DFT results

ωB97M-V//r2SCAN+rVV10 predicts that GaMe3 adsorbed on amorphous InGaZnO4 with 6.9 OH per nm² (coverage 0.86 per nm², reacted: split into GaC2H6 (on O) and CH3 (on Ga), 1 Ga-C bond opened) (remark: not checked against measurements; one small patch, and a learned potential made the glass; the surface is metastable, as it has a lower form; other products may be lower) has a reactive adsorption energy from the gas (negative if exothermic) of -2.06 eV. PBEsol on r2SCAN+rVV10 geometries gives a vacuum-separated Hf0.5Zr0.5O2 (110) slab containing 8 cation planes and constructed from the non-centrosymmetric orthorhombic structure (space group Pca2_1) (polar axis along c, alternating Hf and Zr planes, 5 H2O adsorbed per 37 Å² surface cell on each side) (remark: not checked against measurements) an energy relative to the bulk monoclinic (P21/c) phase and free H2O at 0 K of -236.0 meV per cation and an energy of the crystal that it was cut from relative to the bulk monoclinic (P21/c) phase of 55.8 meV per cation.